DFT results

Compound & Space group & Theory & Result \\
\hline
Ca2P2S6 & C2/m & r2SCAN+SOC & valence-band spin splitting Δ$_{v}$ 0.00 meV; spin-splitting coefficient α$_{VB}$ 0.00 eV Å; conduction-band spin splitting 0.00 meV; SOC-induced spin-splitting parameter α (conduction band) 0.00 eV Å \\
LiNaGeF$_{6}$ & P312 & r2SCAN+SOC & valence-band spin splitting Δ$_{v}$ 3 meV; conduction-band spin splitting 0.00 meV \\
PtBi$_{2}$SrO$_{6}$ & R3 & r2SCAN+SOC & valence-band spin splitting Δ$_{v}$ 210 meV; spin-splitting coefficient α$_{VB}$ 0.70 eV Å; conduction-band spin splitting 130 meV; SOC-induced spin-splitting parameter α (conduction band) 0.68 eV Å \\
ordered Cs$_{0.25}$Rb$_{0.75}$Br & Cmmm & r2SCAN+SOC & valence-band spin splitting Δ$_{v}$ 0.00 meV; spin-splitting coefficient α$_{VB}$ 0.00 eV Å; conduction-band spin splitting 0.00 meV; SOC-induced spin-splitting parameter α (conduction band) 0.00 eV Å \\